Calculated properties

adsorbed AlH(N(CH3)2)2 on NiAl(100) with Al termination was studied in optB88-vdW//rev-vdW-DF2 (remark: the same calculation in rev-vdW-DF2 missed its lab check), where its chemisorption or physisorption energy (negative if bound) equals -3.53 eV and its formation energy referenced to solid Al and gas-phase CH4, NH3 and H2 equals -0.16 eV.

Within r2SCAN+rVV10//rev-vdW-DF2, HCl adsorbed on Al/Rh-terminated RhAl(110) precovered with 7.9 P per nm² (1.01 nm² cell) (remark: the same calculation in rev-vdW-DF2 missed its lab check on clean surfaces; the layer has a lower arrangement that the search missed; the search may have missed a lower arrangement of the layer) is found to have a chemisorption or physisorption energy (negative if bound) of -0.40 eV.

MoO2Cl2 adsorbed on bare Ni(100) (coverage 1.04 per nm², intact) was studied in vdW-DF2 (remark: the same calculation in r2SCAN+rVV10 missed its lab check; at best metastable, as a reacted form is lower in r2SCAN+rVV10), where its E_slab+ads − E_slab − E_ads,free equals -1.40 eV.

Within RPBE//rev-vdW-DF2, AlCl3 adsorbed on (110)-oriented CoAl with Al/Co termination after predeposition of 17.6 Co atoms/nm² (surface cell area 0.91 nm²) (remark: the same calculation in rev-vdW-DF2 missed its lab check on clean surfaces; may include the slab's own magnetism; an adsorbed state may be short-lived; it may split as it lands) is found to have a chemisorption or physisorption energy (negative if bound) of -0.94 eV.

Within HSE06-D3//r2SCAN+rVV10, N2H4 adsorbed on the hydroxylated monoclinic HfO2 (001) surface (7.6 bridging OH/nm²) (adsorbed without dissociation, 0.95/nm²) (remark: not checked against measurements) is found to have an E_slab+ads − E_slab − E_ads,free of -1.36 eV.

atomic Cl adsorbed on Ni/Si-terminated NiSi(111) precovered with 7.8 Ni per nm² (1.16 nm² cell) was studied in optB88-vdW//rev-vdW-DF2 (remark: the same calculation in rev-vdW-DF2 missed its lab check on clean surfaces), where its chemisorption or physisorption energy (negative if bound) equals -3.91 eV and its change in E_ads with respect to the pristine surface (positive = less strongly bound) equals -0.10 eV.

Within r2SCAN+rVV10, hexafluoroacetylacetone (enol) adsorbed on Ge(100)-(2×1), with one OH and one H on each dimer, and every OH on the same side of the row (adsorbed without dissociation, 0.78/nm²) (remark: not checked against measurements; at best metastable, as a reacted form is lower in r2SCAN+rVV10) is found to have an E_slab+ads − E_slab − E_ads,free of -0.70 eV.

Within rev-vdW-DF2, HI adsorbed on the Al/Cu-terminated (001) surface of η2-CuAl, indexed with b < c < a (remark: this method missed its lab check; some starts fell apart, so it may be short-lived) is found to have a chemisorption or physisorption energy (negative if bound) of -0.38 eV.

Within RPBE-D3//r2SCAN+rVV10, atomic N adsorbed on bare β-Si3N4(10-10) (coverage 0.76 per nm²) (remark: not checked against measurements; a bond of the surface opens) is found to have an E_slab+ads − E_slab − E_ads,free of -4.30 eV and a ΔE_ads relative to ½ N2(g) of 0.76 eV.

TaCl5 on Al-terminated Al3Ta(110) with 7.2 Cl atoms per nm² preadsorbed (surface cell area 1.4 nm²) was studied in r2SCAN+rVV10//rev-vdW-DF2 (remark: the same calculation in rev-vdW-DF2 missed its lab check on clean surfaces; the surface itself rearranges; the layer rearranges into a lower form than its reference; may include a further rebuilding of the surface), where its chemisorption or physisorption energy (negative if bound) equals -0.70 eV.

Within r2SCAN+rVV10//rev-vdW-DF2, Al(C2H5)2(acac) on the Al-terminated Ni2Al3(10-11) slab (acac: acetylacetonate) (remark: the same calculation in rev-vdW-DF2 missed its lab check) is found to have a chemisorption or physisorption energy (negative if bound) of -2.98 eV and a formation energy referenced to solid Al and gas-phase CH4, H2O and H2 of 4.16 eV.

the CH2CH2CH2CHCH ring adsorbed on Ir(100) was studied in RPBE//rev-vdW-DF2 (remark: the same calculation in rev-vdW-DF2 missed its lab check), where its chemisorption or physisorption energy (negative if bound) equals -0.53 eV and its formation energy ΔEf with respect to gaseous CH4 and H2 equals 4.85 eV.

O3 adsorbed on the (0001) surface of ruthenium precovered with 2.9 tmm per nm² (1.02 nm² cell, tmm: trimethylenemethane) was studied in rev-vdW-DF2 (remark: this method missed its lab check on clean surfaces; the program warned about an electronic state; includes a transfer of charge that depends on the cell, and is probably overstated; an adsorbed state may be short-lived; only a state on top of the layer, and a chemisorbed one may have been missed; it may split as it lands), where its chemisorption or physisorption energy (negative if bound) equals -0.92 eV.

Within r2SCAN+rVV10, Co(CO)3(NO) adsorbed on the clean m-ZrO2(-111) surface (adsorbed without dissociation, 0.75/nm²) (remark: not checked against measurements) is found to have an E_slab+ads − E_slab − E_ads,free of -1.39 eV.

MoI4 adsorbed on the Si-terminated (112) surface of tetragonal MoSi2 precovered with Si at 16.9 nm⁻² (surface cell area 1.24 nm²) was studied in rev-vdW-DF2 (remark: this method missed its lab check on clean surfaces; the surface itself rearranges; the layer rearranges into a lower form than its reference; the layer has a lower arrangement that the search missed), where its chemisorption or physisorption energy (negative if bound) equals -3.55 eV.

GeH4 on GaN(0001) with 75% of top Ga sites capped by NH2 and 25% by NH3 (adsorbed without dissociation, 0.95/nm²) was studied in HSE06-D3//r2SCAN+rVV10 (remark: not checked against measurements; the slab has an unscreened polarization field), where its E_slab+ads − E_slab − E_ads,free equals -0.26 eV.

SiH2I2 on the Co-precovered (20.5 atoms nm⁻²), Co/Si-terminated CoSi(100) surface (surface cell area 1.17 nm²) was studied in r2SCAN+rVV10//rev-vdW-DF2 (remark: the same calculation in rev-vdW-DF2 missed its lab check on clean surfaces; the energy of spin polarization is rev-vdW-DF2's; an adsorbed state may be short-lived; it may split as it lands; the slab's lower magnetic state isn't used), where its chemisorption or physisorption energy (negative if bound) equals -1.82 eV.

PH3 on Rh(100) was studied in optB88-vdW//rev-vdW-DF2 (remark: the same calculation in rev-vdW-DF2 missed its lab check), where its chemisorption or physisorption energy (negative if bound) equals -1.75 eV.

Hf(NMe2)4 adsorbed on AlN(10-10), with one F on each top Al and one H on each top N (coverage 1.08 per nm², intact) was studied in rev-vdW-DF2//r2SCAN+rVV10 (remark: not checked against measurements), where its E_slab+ads − E_slab − E_ads,free equals -0.62 eV.

Within rev-vdW-DF2//r2SCAN+rVV10, AlMe2(OiPr) adsorbed on fluorinated rutile TiO2(110), with 5.2 terminal F and 5.2 bridging F per nm² (coverage 0.87 per nm², intact) (remark: not checked against measurements; depends on the slab's thickness; counts from the monomer, though the vapour can be largely dimers; the surface is metastable, as it has a lower form; at best metastable, as a reacted form is lower in r2SCAN+rVV10; a bond of the surface opens) is found to have an E_slab+ads − E_slab − E_ads,free of -1.43 eV.

Within r2SCAN+rVV10//rev-vdW-DF2, HI on CO-precovered Mo(110) (12.5 CO/nm²) (surface cell area 1.12 nm²) (remark: the same calculation in rev-vdW-DF2 missed its lab check on clean surfaces) is found to have a chemisorption or physisorption energy (negative if bound) of -0.15 eV.

CH3 on Si-terminated C54 TiSi2(111) with a preadsorbed bromine density of 8.8 × 10¹⁴ atoms/cm² (surface cell area 1.36 nm²) was studied in optB88-vdW//rev-vdW-DF2 (remark: the same calculation in rev-vdW-DF2 missed its lab check on clean surfaces; the surface itself rearranges; the layer rearranges into a lower form than its reference; the search may have missed a lower arrangement of the layer; may include a further rebuilding of the surface; the layer is metastable), where its chemisorption or physisorption energy (negative if bound) equals -2.14 eV and its change in E_ads with respect to the pristine surface (positive = less strongly bound) equals -0.03 eV.

MeOH adsorbed on fluorinated MgO(111), with 13.1 bridging F per nm² (adsorbed without dissociation, 1.09/nm²) was studied in RPBE-D3//r2SCAN+rVV10 (remark: not checked against measurements), where its E_slab+ads − E_slab − E_ads,free equals -0.18 eV.

Within optB88-vdW//rev-vdW-DF2, Rh(CH2CHCH2)(CO)2 adsorbed on Si-terminated MnP-type RhSi(011) (axes b < a < c) precovered with 3.8 N(CH3)2 per nm² (surface cell area 1.58 nm²) (remark: the same calculation in rev-vdW-DF2 missed its lab check on clean surfaces) is found to have a chemisorption or physisorption energy (negative if bound) of -2.15 eV and a change in E_ads with respect to the pristine surface (positive = less strongly bound) of 0.58 eV.